crystal & space group & case & method & remark & result \\
\hline
α-quartz SiO$_2$(0001) with a geminal silanol density of 9.7 nm⁻² & - & Al atom (bonded to 2 C and Cl, and to O of the surface) of intact adsorbed AlMe2Cl, coverage 0.70 per nm² & HSE06 ΔSCF on r2SCAN+rVV10 geometries & not checked against measurements & Al 2p3/2 core-level shift (CLS) referenced to Al coordinated by 2 C and Cl in the free AlMe2Cl molecule -1.58 eV \\
monoclinic (P21/c) ZrO$_2$ where Al and Ga occupy 3.12% and 3.12% of the cation sites and compensating vacancies occupy 1.56% of the O sites & - & stress-free, one quasi-random Zr30AlGaO63 cell & r2SCAN+rVV10 & - & effective number of nearest neighbors of Al 5.6; mean bond distance of Al to its bonded neighbours 1.952 Å; effective number of nearest neighbors of Zr 6.5; mean bond distance of Zr to its bonded neighbours 2.133 Å; effective number of nearest neighbors of Ga 4.6; mean bond distance of Ga to its bonded neighbours 1.954 Å \\
isolated system of one neutral cesium atom and one neutral lanthanum atom & - & lowest electronic state found, spin-unrestricted & scalar-relativistic r2SCAN & - & N$_α$ − N$_β$ at R = 3 Å 4 \\
isolated system of one neutral molybdenum atom and one neutral antimony atom & - & lowest electronic state found, relative to the separate atoms & scalar-relativistic PBE0 & not checked against measurements & pair interaction energy at an interatomic distance of 1.4 Å 50.20 eV; pair interaction energy at an interatomic distance of 1.5 Å 33.32 eV; pair interaction energy at an interatomic distance of 1.6 Å 21.86 eV; pair interaction energy at an interatomic distance of 1.8 Å 7.783 eV; pair interaction energy at an interatomic distance of 2 Å 1.567 eV; pair interaction energy at an interatomic distance of 2.2 Å -0.941 eV \\
rocksalt MgO with 1 Mg replaced by Be in a supercell of 16 formula units & - & (111) film at -1% biaxial strain, space group Cm & r2SCAN+rVV10 & not checked against measurements & energy of the strained cell relative to the stress-free cell 2.9 meV per formula unit; ⟨σ$_∥$⟩ (tension positive) -3.2 GPa \\
intermediate of the gas-phase reaction Al(CH3CH(CH3)O)(CH3)2 + Si(OH)3(Si(OH)3) → Al(Si(OH)3)(CH3)2 + Si(OH)3(OCH(CH3)2) & - & singlet, whose only reacting bonds are the old Al-O and the new Si-O; second reactant: a molecular model of an oxygen vacancy, which is an Si-Si bond; surface modeled: silica & ωB97X-D3(BJ) & - & Si–O distance (bond formed in the reaction) 1.71 Å; silicon-oxygen bond order from Mayer analysis for the bond that the reaction forms 0.87 \\
interstitial O near the interface of amorphous Al2O3 on amorphous InGaZn4O7 & - & 2.5 Å into the amorphous InGaZn4O7 from interface 2, bonded to 3 In at charge 0, bonded to 3 In at charge -2 & TASK & one site in one model; shallow levels aren't counted; includes a wider rearrangement of the stack; the defect moves or rebonds away from this site & stable charge state q at E$_F$ = E$_V$ (amorphous InGaZn$_4$O$_7$) 0.00 e; q at E$_F$ = E$_{CBM}$ of amorphous InGaZn$_4$O$_7$ -2 e \\
N diffusion along the (10-11)[1-210] symmetric tilt grain boundary in hcp Ru & - & - & RPBE & the same calculation in r2SCAN missed its lab check & E(substitutional N) − E(most stable N state there) 0.96 eV; energy difference between interstitial N and the most stable state of N there 0.00 eV \\
amorphous In-Ga oxide (In:Ga = 3:1) & - & O atom (bonded to 4 In at 2.09 to 2.33 Å), defect-free, quenched sample 2 & HSE06 on r2SCAN geometries & such values missed their lab check; a learned potential made the glass & ¹⁷O quadrupolar coupling constant C_Q 3.66 MHz \\
InGaZnO$_4$ & #10 & nearest-neighbor V$_{Ga}$–V$_{O}$ pair, Ga and Zn ordered in rows, charge -1, on the O site with 2 Ga at 1.88 to 2.15 Å and 2 Zn at 1.97 Å & r2SCAN & - & mean Bader charge on 2 O atoms at 2.4 Å from the defect centre -1.25 e; QTAIM charge of a single Ga atom 2.7 Å away from the defect centre 1.86 e; QTAIM charge of a single O atom 2.7 Å away from the defect centre -1.26 e; mean Bader charge on 2 Zn atoms at 2.7 Å from the defect centre 1.29 e; QTAIM charge of a single O atom 2.8 Å away from the defect centre -1.26 e; mean Bader charge on 2 O atoms at 3.0 Å from the defect centre -1.29 e \\
Sr$_2$Pd$_2$Al & #43 & r2SCAN structure, axes c < a < b & r2SCAN + SOC + Boltzmann transport with a constant mean free path & not checked against measurements & three-axis-averaged transverse orbital Δρ/ρ(0) at Bℓ = 100 T nm (ℓ the mean free path) 3.0 %; three-axis-averaged transverse orbital Δρ/ρ(0) at Bℓ = 1000 T nm (ℓ the mean free path) 75 %; ordinary (orbital) longitudinal magnetoresistance averaged over three axes at a field–mean-free-path product of 100 T nm 1.1 %; ordinary (orbital) longitudinal magnetoresistance averaged over three axes at a field–mean-free-path product of 1000 T nm 18 % \\
single vacancy at the (110) surface of face-centered cubic aluminum & - & ideal cut & PBEsol & not checked against measurements; this ideal face wouldn't be stable in equilibrium & formation energy, with the bulk as the reference state 0.10 eV \\
V$_3$CAs & #63 & r2SCAN structure, axes a < c < b & PBEsol & - & resistivity–mean free path product for transport along a, constant-λ approximation 10.6 ×10⁻¹⁶ Ω m²; ρλ along the b axis at constant λ 16.8 ×10⁻¹⁶ Ω m²; ρ₀λ product along c (constant mean free path approximation) 10.7 ×10⁻¹⁶ Ω m²; ratio λ/⟨σ⟩ of mean free path to direction-averaged conductivity (constant λ) 12.1 ×10⁻¹⁶ Ω m² \\
an adlayer of Cp on Al/Rh-terminated RhAl(110) & - & 1.01 nm² cell & r2SCAN+rVV10//rev-vdW-DF2 & not checked against measurements; a forced packing, past saturation & adsorbate formation energy averaged over the layer, 5.9 nm⁻², with chemical potentials set by CH$_4$(g) and H$_2$(g) 7.19 eV \\
the gas-phase dissociative ionization e⁻ + Ru(iPrCp)2 → Ru(iPrCp)⁺ + iPrCp + 2 e⁻ & - & - & r2SCAN-D4//ωB97X-D3(BJ) & not checked against measurements & 0 K thermochemical threshold energy 11.34 eV \\
single tungsten atom substituted into the molybdenum lattice 4.4 Å beneath the (110) face & - & - & rev-vdW-DF2 & - & Δz of W from the topmost clean-surface atoms (positive outward) -4.37 Å; off-site displacement of W 0.00 Å; nearest-neighbor W–Mo distance 2.73 Å; Bader charge on W -0.12 e; largest shift in a host atom's position 0.01 Å \\
the aqueous equilibrium [NbO(OH)(H2O)4]²⁺ ⇌ [NbO(OH)2(H2O)3]⁺ + H⁺ & - & - & PBE0-D3(BJ)/SMD//B3LYP-D4 with 12 explicit outer waters & the same calculation in ωB97M-V/SMD missed its lab check; the method's mean absolute error on like measurements is 2.2 log units & negative base-10 logarithm of the acid dissociation constant at 25 °C -1.3 \\
gaseous ZrO(OH)⁺ & - & singlet, cation of: hydroxooxozirconium & ωB97X-D3(BJ) & - & harmonic frequency 1 of 6 (lowest to highest) 239 1/cm; harmonic frequency 2 of 6 (lowest to highest) 538 1/cm; harmonic frequency 3 of 6 (lowest to highest) 612 1/cm; harmonic frequency 4 of 6 (lowest to highest) 783 1/cm; harmonic frequency 5 of 6 (lowest to highest) 1063 1/cm; harmonic frequency 6 of 6 (lowest to highest) 3867 1/cm \\
HfO$_2$ in the polar orthorhombic Pca2_1 phase & - & (011) film at -1% biaxial strain, uniform polarization reversal with the polar and spacer layers swapping roles & PBEsol & not checked against measurements & ferroelectric switching energy barrier 77.2 meV per formula unit; ferroelectric polarization P$_s$ along c, half of the total reversal 2P_s 56.5 μC/cm2 \\
CH$_3$F on the Co/Si-terminated (100) surface of CoSi & - & - & rev-vdW-DF2 & - & C–H bond length in the adsorbate 1.10 Å; C–F bond length in the adsorbate 1.42 Å \\
the gas-phase ion-pair formation e⁻ + NEtMe2 → CH3N(CH2)CH2CH3⁺ + H⁻ + e⁻ & - & parent molecule: ethyldimethylamine & CCSD(T)//ωB97X-D3(BJ) & not checked against measurements & 0 K thermochemical threshold energy 8.54 eV \\
CH3NCH adsorbed on Ir(111) & - & - & rev-vdW-DF2 & - & d$_{min}$(C–Ir), adsorbate C to surface Ir 1.99 Å; d$_{min}$(N–Ir), adsorbate N to surface Ir 2.05 Å; C–H bond length in the adsorbate 1.10 Å; d$_{max}$(C-N) within the adsorbate 1.45 Å \\
β-Si3N4 & P63/m & As on N's site, 6h N site, neutral, As relaxed off the site, 1e20 defects/cm³ & PBEsol (partly with r2SCAN force constants) + T-matrix and Boltzmann transport & the same calculation in r2SCAN missed its lab check; may not be converged in the phonon mesh; this method makes the pure crystal's conductivity far too high & κ$_L$ (⊥ c, 300 K) 47.8 W/m-K; κ$_L$ ∥ c at 300 K 85.2 W/m-K \\
Ge-O bond breaking by acid hydrolysis (H$_3$O⁺, aqueous) in the Ge(OH)F$_2$-OGe(OH)$_3$ cluster model of GeO$_2$ & - & 3 further explicit waters, etchant at 1 mol/L, associative path & ωB97M-V/C-PCM//B3LYP-D4 & this method missed its lab check; the change with temperature is unreliable; probably too high, as the hydronium must stay beside the bond & log10 of the Eyring rate constant per bond (s⁻¹) at 80 °C and 1 M etchant 1.2; log10 of the Eyring rate constant per bond (s⁻¹) at 160 °C and 1 M etchant 1.1 \\